Compound; Symmetry; System; Method; DOS within ~0.2 eV of E_F [states/eV per atom]; Strain energy [meV/atom]; Average in-plane normal stress (+ tensile, − compressive) [GPa]
PtPd2Ni3Si3; Pm, #6; biaxially strained by -2% in the (001) plane; optB88-vdW; 0.227; 5.746; -3.747